Task: estimate the DFT-r2SCAN result for orthorhombic Pd4Ag2Au (space group Immm, No. 71).
Answer: density of states within about 0.2 eV of the Fermi level 0.734 states/eV per atom

Q: What does DFT (LDA) give for tetragonal TiNbCo4Ag2 (space group P-4m2, No. 115)?
A: The density of states within about 0.2 eV of the Fermi level is 0.739 states/eV per atom, the spin polarisation near the Fermi level is -28.28 % and the largest spin moment on one atom is 0.192 μB.

Q: What does rev-vdW-DF2 give for CdI2-type HfTe2 ([1-100], [11-20] shear strain component = +0.75%)?
A: The density of states within about 0.2 eV of the Fermi level is 0.292 states/eV per atom, the mean Fermi velocity is 4.586 10⁵ m/s, the energy relative to the unstrained cell is 0.154 meV/atom and the shear stress is 0.227 GPa.

Q: What does DFT-PBEsol give for hexagonal PdS (space group P6_3/mmc, No. 194) (+2% equibiaxial strain in (0001))?
A: The density of states within about 0.2 eV of the Fermi level is 0.527 states/eV per atom, the energy relative to the unstrained cell is 6.589 meV/atom and the mean in-plane stress, positive in tension is 3.508 GPa.

Q: What does PBEsol+SOC give for tetragonal VPd5As (space group P4/mmm, No. 123)?
A: The density of states within about 0.2 eV of the Fermi level is 0.836 states/eV per atom, the largest spin moment on one atom is 1.584 μB and the largest orbital moment on one atom, in size is 0.025 μB.

Task: estimate the DFT-r2SCAN result for cubic NbCu7 (space group Fm-3m, No. 225) (keeping the CrCu7 lattice).
Answer: density of states within about 0.2 eV of the Fermi level 0.926 states/eV per atom

Task: estimate the r²SCAN+rVV10 result for MgZr2N (space group C2/m).
Answer: density of states within about 0.2 eV of the Fermi level 0.617 states/eV per atom and mean Fermi velocity 3.193 10⁵ m/s

Q: What does rev-vdW-DF2 give for NbPtS2Se2 (space group Pm)?
A: The density of states within about 0.2 eV of the Fermi level is 0.522 states/eV per atom.

Task: estimate the DFT-PBEsol result for rhombohedral WAl5 (space group R32, No. 155) (+2% equibiaxial strain in (10-10)).
Answer: density of states within about 0.2 eV of the Fermi level 0.279 states/eV per atom, energy relative to the unstrained cell 10.65 meV/atom and mean in-plane stress, positive in tension 5.624 GPa

Q: What does optPBE-vdW give for SeTe (space group C2/m) (+1% biaxial strain in the (001) plane)?
A: The density of states within about 0.2 eV of the Fermi level is 0.349 states/eV per atom, the mean Fermi velocity is 7.192 10⁵ m/s, the energy relative to the unstrained cell is 1.013 meV/atom and the mean in-plane stress, positive in tension is 0.476 GPa.

Q: What does DFT-PBEsol give for tetragonal TaCdCu (space group P4/nmm, No. 129)?
A: The density of states within about 0.2 eV of the Fermi level is 0.566 states/eV per atom.

Task: estimate the r²SCAN+D3(BJ)-ATM result for Ti4SnSiC2 (space group P-6m2) (+0.5% uniaxial strain along [11-20]).
Answer: density of states within about 0.2 eV of the Fermi level 0.390 states/eV per atom, energy relative to the unstrained cell 0.260 meV/atom and uniaxial stress, positive in tension 1.294 GPa

Task: estimate the DFT-r2SCAN result for orthorhombic MnPt7 (space group Cmmm, No. 65).
Answer: density of states within about 0.2 eV of the Fermi level 1.010 states/eV per atom, spin polarisation near the Fermi level 13.20 % and largest spin moment on one atom 4.027 μB

Task: estimate the DFT-PBEsol result for orthorhombic TiAlMo5 (space group Fmm2, No. 42) (at 3 GPa).
Answer: density of states within about 0.2 eV of the Fermi level 0.718 states/eV per atom

Q: What does DFT-PBEsol give for tetragonal SrMg2Ag2 (space group I4/mmm, No. 139) (keeping the SrMg2Zn2 lattice)?
A: The density of states within about 0.2 eV of the Fermi level is 0.533 states/eV per atom.

Task: estimate the DFT-r2SCAN result for cubic Li3MgO (space group Pm-3m, No. 221).
Answer: density of states within about 0.2 eV of the Fermi level 0.441 states/eV per atom

Task: estimate the DFT-HSE06 result for IrGa2 (space group Fm-3m).
Answer: density of states within about 0.2 eV of the Fermi level 0.373 states/eV per atom and mean Fermi velocity 10.20 10⁵ m/s

Q: What does DFT-HSE06 give for W3Pt (space group Pm-3n) (+2% biaxial strain in the (001) plane)?
A: The density of states within about 0.2 eV of the Fermi level is 0.691 states/eV per atom.

Task: estimate the MGGAC result for tetragonal Hf3Pt4 (space group I4/mmm, No. 139) (keeping the Ta3Pt4 lattice).
Answer: density of states within about 0.2 eV of the Fermi level 0.698 states/eV per atom

Q: What does DFT-r2SCAN give for tetragonal Ta2Ag3 (space group I4/mmm, No. 139)?
A: The density of states within about 0.2 eV of the Fermi level is 0.704 states/eV per atom.

Q: What does mBEEF give for Pd5Ag2Te (space group I4mm) (-1.2% uniaxial strain along [001])?
A: The density of states within about 0.2 eV of the Fermi level is 0.422 states/eV per atom.

Task: estimate the DFT-PBEsol result for rhombohedral Co4Pd (space group R-3m, No. 166) (ferromagnetic).
Answer: density of states within about 0.2 eV of the Fermi level 0.959 states/eV per atom, spin polarisation near the Fermi level -66.25 % and largest spin moment on one atom 1.719 μB

Q: What does DFT (LDA) give for BaAgGa6 (space group P4/mmm) (remark: doubtful)?
A: The density of states within about 0.2 eV of the Fermi level is 0.333 states/eV per atom.

Q: What does DFT-PBEsol give for orthorhombic SrCaIrPtSn4 (space group Amm2, No. 38) (+1% equibiaxial strain in (001))?
A: The density of states within about 0.2 eV of the Fermi level is 0.388 states/eV per atom, the energy relative to the unstrained cell is 2.486 meV/atom and the mean in-plane stress, positive in tension is 1.658 GPa.